DFT results

DFT (r2SCAN) gives Be2 Ni3 Y1 [P6/mmm, no. 191] an interband imaginary permittivity ε″ at 0.5 eV of 96, an interband imaginary permittivity ε″ at 0.75 eV of 52, an interband imaginary permittivity ε″ at 1 eV of 36, an interband imaginary permittivity ε″ at 1.25 eV of 34, an interband imaginary permittivity ε″ at 1.5 eV of 28 and an interband imaginary permittivity ε″ at 2 eV of 12. DFT (r2SCAN) gives NdCuSi [P63/mmc] an interband imaginary permittivity ε″ at 3 eV of 9.1 and an interband imaginary permittivity ε″ at 5 eV of 10. DFT (r2SCAN) gives C1 Mo2 Si2 Th1 [P4/mmm, no. 123] an interband imaginary permittivity ε″ at 3 eV of 15 and an interband imaginary permittivity ε″ at 5 eV of 11. DFT (r2SCAN) predicts that Ni3 P1 Y2 [Fmmm, no. 69] has an interband imaginary permittivity ε″ at 0.5 eV of 95, an interband imaginary permittivity ε″ at 0.75 eV of 56, an interband imaginary permittivity ε″ at 1 eV of 49, an interband imaginary permittivity ε″ at 1.25 eV of 36, an interband imaginary permittivity ε″ at 1.5 eV of 31 and an interband imaginary permittivity ε″ at 2 eV of 20. DFT (r2SCAN) predicts that Ca4Mg3Au [P4/mmm] has an interband imaginary permittivity ε″ at 3 eV of 5.4 and an interband imaginary permittivity ε″ at 5 eV of 2.6. DFT (r2SCAN) predicts that Ge1 Rh4 Sb3 [Pm, no. 6] has an interband imaginary permittivity ε″ at 0.5 eV of 18, an interband imaginary permittivity ε″ at 0.75 eV of 15, an interband imaginary permittivity ε″ at 1 eV of 16, an interband imaginary permittivity ε″ at 1.25 eV of 18, an interband imaginary permittivity ε″ at 1.5 eV of 20 and an interband imaginary permittivity ε″ at 2 eV of 23. DFT (r2SCAN) predicts that ordered Ta2W0.5Mo2.5 [P4/mmm, no. 123] has an interband imaginary permittivity ε″ at 3 eV of 19 and an interband imaginary permittivity ε″ at 5 eV of 18. DFT (r2SCAN) predicts that C2 Ca2 Ir1 [P-3m1, no. 164] has an interband imaginary permittivity ε″ at 3 eV of 6.0 and an interband imaginary permittivity ε″ at 5 eV of 5.3. DFT (r2SCAN) gives TiFeZn4 [F-43m] an interband imaginary permittivity ε″ at 3 eV of 10 and an interband imaginary permittivity ε″ at 5 eV of 15. DFT (r2SCAN) gives Cu3 Ga4 Mg2 [Fmmm, no. 69] an interband imaginary permittivity ε″ at 3 eV of 14 and an interband imaginary permittivity ε″ at 5 eV of 4.6. DFT (r2SCAN) predicts that Al1 Pt1 Zn2 [Pmmn, no. 59] has an interband imaginary permittivity ε″ at 3 eV of 16 and an interband imaginary permittivity ε″ at 5 eV of 7.1. r²SCAN+rVV10 gives Y5AuTe4 [I4/m] an interband imaginary permittivity ε″ at 3 eV of 6.1 and an interband imaginary permittivity ε″ at 5 eV of 8.4. DFT (r2SCAN) gives MnAlP [Pnma] an interband imaginary permittivity ε″ at 0.5 eV of 17, an interband imaginary permittivity ε″ at 0.75 eV of 28, an interband imaginary permittivity ε″ at 1 eV of 32, an interband imaginary permittivity ε″ at 1.25 eV of 27, an interband imaginary permittivity ε″ at 1.5 eV of 24 and an interband imaginary permittivity ε″ at 2 eV of 26. DFT (r2SCAN) gives Hf2Ni2Ir2ZnAl [P-4m2] an interband imaginary permittivity ε″ at 0.5 eV of 57, an interband imaginary permittivity ε″ at 0.75 eV of 64, an interband imaginary permittivity ε″ at 1 eV of 22, an interband imaginary permittivity ε″ at 1.25 eV of 11, an interband imaginary permittivity ε″ at 1.5 eV of 11 and an interband imaginary permittivity ε″ at 2 eV of 9.8. DFT (r2SCAN) predicts that Mg8Bi [I4/mmm] has an interband imaginary permittivity ε″ at 0.5 eV of 179, an interband imaginary permittivity ε″ at 0.75 eV of 93, an interband imaginary permittivity ε″ at 1 eV of 55, an interband imaginary permittivity ε″ at 1.25 eV of 33, an interband imaginary permittivity ε″ at 1.5 eV of 22 and an interband imaginary permittivity ε″ at 2 eV of 14. DFT (r2SCAN) gives Au3 Ga4 Pd1 Y2 [P-4m2, no. 115] an interband imaginary permittivity ε″ at 0.5 eV of 69, an interband imaginary permittivity ε″ at 0.75 eV of 38, an interband imaginary permittivity ε″ at 1 eV of 26, an interband imaginary permittivity ε″ at 1.25 eV of 20, an interband imaginary permittivity ε″ at 1.5 eV of 19 and an interband imaginary permittivity ε″ at 2 eV of 14. DFT (r2SCAN) gives Ge1 La1 Ru1 Si2 [I4mm, no. 107] an interband imaginary permittivity ε″ at 0.5 eV of 16, an interband imaginary permittivity ε″ at 0.75 eV of 24, an interband imaginary permittivity ε″ at 1 eV of 43, an interband imaginary permittivity ε″ at 1.25 eV of 24, an interband imaginary permittivity ε″ at 1.5 eV of 33 and an interband imaginary permittivity ε″ at 2 eV of 24. DFT (r2SCAN) gives Co3 Ir1 [P63/mmc, no. 194] an interband imaginary permittivity ε″ at 3 eV of 19 and an interband imaginary permittivity ε″ at 5 eV of 6.5. r²SCAN+rVV10 gives Bi1 Sb3 [Pmm2, no. 25] an interband imaginary permittivity ε″ at 0.5 eV of 126, an interband imaginary permittivity ε″ at 0.75 eV of 83, an interband imaginary permittivity ε″ at 1 eV of 73, an interband imaginary permittivity ε″ at 1.25 eV of 55, an interband imaginary permittivity ε″ at 1.5 eV of 48 and an interband imaginary permittivity ε″ at 2 eV of 46. DFT (r2SCAN) predicts that Ge1 La2 Rh3 Si4 [P-4m2, no. 115] has an interband imaginary permittivity ε″ at 3 eV of 13 and an interband imaginary permittivity ε″ at 5 eV of 9.9. DFT (r2SCAN) predicts that Mo5 V4 W4 [C2/m, no. 12] has an interband imaginary permittivity ε″ at 3 eV of 21 and an interband imaginary permittivity ε″ at 5 eV of 20. DFT (r2SCAN) gives Au3 Ca2 Ga4 Ni1 [P-4m2, no. 115] an interband imaginary permittivity ε″ at 0.5 eV of 86, an interband imaginary permittivity ε″ at 0.75 eV of 67, an interband imaginary permittivity ε″ at 1 eV of 36, an interband imaginary permittivity ε″ at 1.25 eV of 22, an interband imaginary permittivity ε″ at 1.5 eV of 19 and an interband imaginary permittivity ε″ at 2 eV of 14. DFT (r2SCAN) predicts that FeB-type YPt [Pnma] has an interband imaginary permittivity ε″ at 0.5 eV of 38, an interband imaginary permittivity ε″ at 0.75 eV of 38, an interband imaginary permittivity ε″ at 1 eV of 38, an interband imaginary permittivity ε″ at 1.25 eV of 28, an interband imaginary permittivity ε″ at 1.5 eV of 15 and an interband imaginary permittivity ε″ at 2 eV of 12. DFT (r2SCAN) gives Co4 Pd1 Se8 [F-43m, no. 216] an interband imaginary permittivity ε″ at 3 eV of 10 and an interband imaginary permittivity ε″ at 5 eV of 4.2.